4H-SiC, rhodium interstitial defect (Rh_i), total spin moment of 1 μB in the 0 charge state and 0 μB in the -1 charge state by HSE06 (remark: the carrier changes its orbital on the way; such barriers missed their lab check, and real ones can be far lower) => non-radiative hole-capture barrier by Marcus theory, starting from charge state -1 0.36 eV